Calculations on interstitial H near the interface of amorphous HfO2 on amorphous Al2O3 (0.8 Å into the amorphous Al2O3 from interface 2, bonded to 1 O at charge +1, bonded to 2 Hf at charge -1) with HSE06 (remark: one site in one model; not converged with the cell's size; its depth differs with its charge; this method missed its lab check; includes rebonding) yield a 1D configuration coordinate offset ΔQ, charge states +1/-1 of 19.3 amu^½ Å.